Calculated properties

HSE06 on r2SCAN+rVV10 geometries run on Pca2_1 HfO2 (100) slab in vacuum (6 cation layers), polar axis c, with 2 NH3 taken up on each face per 25 Å² cell (remark: this method missed its lab check; it may have no barrier to the lower form; sensitive to the arrangement of H; only metastable; the k-mesh can miss a band edge) finished: ionisation energy (from the bulk band edge, mean of both faces) = 5.40 eV
one-shot HSE06 on r2SCAN+rVV10 orbitals and geometries run on Pca2_1 ZrO2 (111) slab in vacuum (5 cation layers), polar axis c, in-plane lattice relaxed, with areas as cut, bare (remark: this method missed its lab check; the k-mesh can miss a band edge) finished: ionisation energy (from the bulk band edge, polarization's positive face) = 7.40 eV, ionisation energy (from the bulk band edge, polarization's negative face) = 8.96 eV
r2SCAN+rVV10 run on a free-standing (100) film of 6 cation layers cut from polar orthorhombic (Pca21) Hf0.5Zr0.5O2, polar axis c, Hf and Zr in alternate planes, with 1 HF taken up on each face per 26 Å² cell (remark: the same calculation in HSE06 missed its lab check; sensitive to the arrangement of H; the k-mesh can miss a band edge) finished: ionisation energy (from the bulk band edge, polarization's positive face) = 7.91 eV, ionisation energy (from the bulk band edge, polarization's negative face) = 8.12 eV